DFT results

* α-cristobalite SiO₂(101) surface with a single-silanol density of 4.9 nm⁻², reaction O-SiMe2(NMe2)* + H → O-SiMe2* + HNMe2 (ligand's removal by a hydrogen atom; following O-H* + SiMe2(NMe2)2 → O-SiMe2(NMe2)* + HNMe2; the grafted Si is bonded to one O of the surface), in-plane supercell area 1.63 nm²: HSE06-D3(BJ)//r2SCAN+rVV10 with a ωB97M-V cluster correction (remark: not checked against measurements) adsorption energy before reaction (negative if bound) 0.00 eV, reaction energy (from the separated reactants to the separated products) 0.54 eV
* clean Si(001)-2×1, reaction Si4H10(g) → Si2H5* + Si2H5* (dissociative adsorption; the two halves go to facing atoms of two dimer rows) at whichever two nearby dimer atoms give the lowest path (bare Si and bare Si), 2.36 nm² cell: r2SCAN+rVV10 (remark: not checked against measurements) adsorption energy before reaction (negative if bound) -0.98 eV, reaction energy (from the separated reactants to the product, at the best site found) -2.96 eV